Simulation summary

At the r2SCAN meta-GGA level, an O vacancy (charge +1; the missing O was bonded to 3 In and 1 Zn; nearest metals In at 1.9 Å, Zn at 2.2 Å, In at 2.5 Å, In at 2.8 Å and In at 2.9 Å) in low-density amorphous structure of InGaZnO4 at 5.53 grams per cubic centimetre (remark: not checked against measurements; a learned potential made the glass; this form is never the stable one in HSE06) shows an overall ESR hyperfine broadening from In, Ga and H nuclei (standard deviation σ) of 244.1 mT, an rms width of the whole ESR spectrum from In, Ga and H hyperfine coupling with the dominant nucleus omitted of 33.3 mT and a spin participation ratio (as a fraction of a cell of about 170 atoms) of 0.059.